We ran DFT (LDA) on a (100) film of TiPt3 (about 8 Å thick, with Ni for the outermost Pt) and found that its E_vac − EF is 3.74 eV.
We ran SOGGA on rhombohedral Si4C3Sn(11-20) [R3m] (8.3 Å thick) (remark: doubtful: it includes the strain energy of another functional's geometry) and found that its γ_surf is 1.43 J/m².
We ran DFT (LDA) on triclinic PdAg2GaF6(110) [P-1] (12.9 Å thick) (remark: doubtful: the cells may differ in a second way, such as a distortion that only some of them made, so their differences needn't come from the stated change) and found that its near-Fermi-level density of states (DOS, window half-width ≈ 0.2 eV) is 0.389 states/eV per atom.
We ran hybrid DFT (HSE06) on tetragonal LaInOSe2(100) [P4/nmm] (8.2 Å thick) and found that its mean NN distance is 2.428 Å, its slab thickness between the outermost nuclei is 7.526 Å and its shortest nearest-neighbor distance is 2.214 Å.
When a neutral Hg-on-S antisite (next to 1 Cd and 3 Hg) in CdHg2S3 [Cm] (30-atom cell) is calculated with hybrid DFT (HSE06), the calculated largest gap near EF is 1.476 eV.
When the (100) surface of TaNb3C2 [Pmn21] (7.7 Å film) is calculated with PET-MAD-S 1.6 (machine-learned potential), the γ_surf is 3.36 J/m².
We ran DFT (r2SCAN) on trigonal MoCrC(11-20) [P3m1] (4.4 Å thick) and found that its E_vac − EF is 4.09 eV.
We ran DFT-PBEsol on tetragonal Zr5Ti4Ir4 [I4/m] and found that its bulk modulus B0 is 159 GPa.
When the neutral Al vacancy (V_Al) (next to 6 Al and 5 Pt) in triclinic Pt4Cu2Al9 [P-1] (30 atoms/cell) is calculated with vdW-DF-cx, the near-Fermi-level density of states (DOS, window half-width ≈ 0.4 eV) is 0.249 states/eV per atom.
We ran vdW-DF3-opt1 on the neutral Pd vacancy (V_Pd) (site 3 of 4) in tetragonal Mg2MoPd9 [P4/mmm] (48 atoms/cell) and found that its near-Fermi-level density of states (DOS, window half-width ≈ 0.4 eV) is 0.774 states/eV per atom.
When an Er atom occupying a vanadium lattice site (Er_V) in scheelite-type LuVO4 (1-in-4 replacement) is calculated with TM, the calculated largest gap near EF is 1.027 eV and the calculated highest occupied to lowest unoccupied eigenvalue gap is 0.000 eV. Experimentally, undoped LuVO4 (I41/amd) has a band gap of 3.8 eV (single crystal).
When Ag substituting for Mg in MgZn2S2Se [Cm] (1 in 6) is calculated with DFT-PBEsol (remark: doubtful), the M_tot per cell is 0.259 μB and the maximum spin magnetic moment on a single atom is 0.043 μB.
We ran hybrid DFT (HSE06) on the neutral Pd vacancy (V_Pd) in tetragonal MgPd4Zn2Ga [P4/mmm] (32 atoms/cell) and found that its near-Fermi-level density of states (DOS, window half-width ≈ 0.4 eV) is 0.268 states/eV per atom.
When the (010) surface of In4AlP2Sb3 [Imm2] (4.4 Å film) is calculated with WC, the IP is 4.49 eV.
When Pd5Au4Ag2 [P-1] is calculated with DFT (r2SCAN), the ΔHf is -0.12 eV/atom.
When a Na atom occupying a Ge lattice site (Na_Ge) in tetragonal Hf3Ge2 [P4/mbm] (1-in-12 replacement) is calculated with DFT (r2SCAN), the near-Fermi-level density of states (DOS, window half-width ≈ 0.4 eV) is 0.651 states/eV per atom.